DFT results

Compound  Functional  Remark  Static dielectric constant
melt-quenched amorphous SiAlOxNy (Si:Al = 51:49, O:N = 71:29)  r²SCAN  a learned potential made the glass  7.223
amorphous Ge39Se50S11  r²SCAN  a learned potential made the glass  10.823
melt-quenched amorphous Zr0.63La0.37O1.815  r²SCAN  a learned potential made the glass  22.859
melt-quenched amorphous Sb0.47Te0.2Se0.33  r²SCAN  a learned potential made the glass  44.133
melt-quenched amorphous Ta0.69Ti0.31O2.345  r²SCAN  a learned potential made the glass  24.052
melt-quenched amorphous Ti0.65Nb0.35O2.175  r²SCAN  a learned potential made the glass  29.650
melt-quenched amorphous Hf0.53La0.26Al0.14Lu0.07O1.765  r²SCAN  a learned potential made the glass  17.725
melt-quenched amorphous SiSrOxNy (Si:Sr = 85:15, O:N = 38:62)  r²SCAN  a learned potential made the glass  8.659
melt-quenched amorphous B0.44Si0.25Ge0.23P0.08O1.82  r²SCAN  a learned potential made the glass  4.308
melt-quenched amorphous AlBaSrOxNy (Al:Ba:Sr = 76:12:12, O:N = 69:31)  r²SCAN  a learned potential made the glass  10.044
91SiO2·9TiO2 glass  r²SCAN  a learned potential made the glass  4.325
melt-quenched amorphous In0.6Zn0.25W0.15O1.6  r²SCAN  a learned potential made the glass  17.319
melt-quenched amorphous Ge0.09Se0.91  r²SCAN  a learned potential made the glass  8.376
amorphous Al42Ti30Zr16La12 oxide  r²SCAN  a learned potential made the glass  18.118
amorphous C40H38Si22 at 1.772 g/cm³  r²SCAN  a learned potential made the glass  5.367
melt-quenched amorphous Zr0.36Hf0.33Si0.31O2  r²SCAN  a learned potential made the glass  13.933
amorphous Ta76La16Ti8 oxide  r²SCAN  a learned potential made the glass  18.268
melt-quenched amorphous Hf0.6La0.22Sc0.18O1.8  r²SCAN  a learned potential made the glass  20.678
melt-quenched amorphous Si0.77La0.13K0.1O1.785  r²SCAN  a learned potential made the glass  6.261
melt-quenched amorphous In0.56Sn0.36Ge0.08O1.72  r²SCAN  a learned potential made the glass  15.568
melt-quenched amorphous Sn0.42Ga0.38Zn0.2O1.61  r²SCAN  a learned potential made the glass  13.576
melt-quenched amorphous Ge0.37Te0.39Se0.24  r²SCAN  a learned potential made the glass  16.956
amorphous Ge13Se73Te14  r²SCAN  a learned potential made the glass  11.587
amorphous Sn37Ga35In28 oxide  r²SCAN  a learned potential made the glass  14.543